{"formula": "NaLiSb2F12", "sg": "R-3m", "case": "-0.8% biaxial strain in the (10-10) plane", "xc": "PET-OMat-S (machine-learned potential)", "mean atomic volume [Å³/atom]": 17.1}